With r2SCAN+D3(BJ), we obtain for a 2D sheet of monoclinic ordered WS₀.₅Se₁.₅ in C2/m (thickness 1 layer) a cleavage energy Ecl of 0.46 J m⁻².

Calculations on a 2D sheet of trigonal platinum disulphide in P-3m1 (2-layer slab) with PBE+D3(BJ) yield a cleavage energy Ecl of 0.62 J m⁻².

With PET-OMAD-S+D3(BJ) (machine-learned potential), we obtain for a 2D sheet of monoclinic hafnium trisulphide in P2₁/m (2-layer slab) a cleavage energy Ecl of 0.63 J m⁻².

Calculations on a 2D sheet of 1T-hafnium(IV) sulfide (5-layer slab) with LDA yield a cleavage energy Ecl of 0.21 J m⁻².

Calculations on a 2D sheet of rhombohedral GeBi₂Te₄ in R3m (thickness 1 layer) with LDA yield a cleavage energy Ecl of 0.35 J m⁻².

Calculations on a 2D sheet of monoclinic ordered Hf₀.₅Zr₀.₅S₃ in Pm (2-layer slab) with PBE+D3(BJ) yield a cleavage energy Ecl of 0.41 J m⁻².

With LDA, we obtain for a 2D sheet of rhombohedral BiSbSeTe₂ in R3m (thickness 1 layer) a cleavage energy Ecl of 0.35 J m⁻².

With LDA, we obtain for a sheet of Ge4SSeTe2 in Pm (1 layer) (remark: doubtful) a cleavage energy Ecl of 0.39 J m⁻².

Calculations on a 2D sheet of triclinic Sn₃Se₄S₂ in P-1 (thickness 1 layer) with PBE+D3(BJ) yield a cleavage energy Ecl of 0.34 J m⁻².

Calculations on a sheet of NiSnO2Cl2 in Pmm2 (1 layer) with rev-vdW-DF2 yield a cleavage energy Ecl of 0.33 J m⁻².

With rev-vdW-DF2, we obtain for a sheet of PbFBr in P4/nmm (2 layers) a cleavage energy Ecl of 0.37 J m⁻².

Calculations on a 2D sheet of monoclinic MnPtS₄ in P2/m (2-layer slab) with rev-vdW-DF2 yield a cleavage energy Ecl of 0.39 J m⁻².

Calculations on a 2D sheet of trigonal ordered Ta₀.₇₅Nb₀.₂₅S₂ in P-3m1 (3-layer slab) with rVV10 yield a cleavage energy Ecl of 0.48 J m⁻².

With PBE+D3(BJ), we obtain for a sheet of HfZrS2Te2 in Pm (1 layer) a cleavage energy Ecl of 0.44 J m⁻².

With PBE+D3(BJ), we obtain for a 2D sheet of rhombohedral dibismuth tritelluride in R-3m (thickness 1 layer) a cleavage energy Ecl of 0.45 J m⁻².

With r2SCAN+rVV10, we obtain for a sheet of BiSbTe3 in R3m (3 layers) a cleavage energy Ecl of 0.31 J m⁻².